DFT results

1. 4H-SiC, interstitial N atom next to an interstitial O atom (Nᵢ–Oᵢ), 4H polytype, charge +2, spin 1/2, about Cs symmetry, nucleus: Si with 4 C at 1.86 to 1.97 Å, 2.81 Å from the atom with the most spin, mean of 2 alike: HSE06 local spin population from Voronoi analysis 0.044 electrons, s-projected spin magnetization within the atom's PAW sphere 0.005 electrons, local p-channel spin population (PAW-sphere projection) 0.025 electrons, d-projected spin magnetization within the atom's PAW sphere 0.005 electrons
2. zincblende GaP (F4̄3m, no. 216), Ga vacancy next to a P vacancy (V_Ga–V_P), charge +2, spin 1, about Cs symmetry, nucleus: P with 3 Ga at 2.35 to 2.36 Å, with the most spin: HSE06 local spin population from Voronoi analysis 0.558 electrons, s-projected spin magnetization within the atom's PAW sphere 0.027 electrons, local p-channel spin population (PAW-sphere projection) 0.293 electrons, d-projected spin magnetization within the atom's PAW sphere -0.001 electrons